Task: estimate the DFT-r2SCAN result for Cu2InSn (P-6m2, #187) (3:3 superlattice).
Answer: formation enthalpy 0.01 eV atom⁻¹

Task: estimate the rSCAN result for CaH6MgSr (P3m1, #156) (1:1 superlattice) (remark: doubtful: it includes the strain energy of another functional's geometry).
Answer: formation enthalpy -0.51 eV atom⁻¹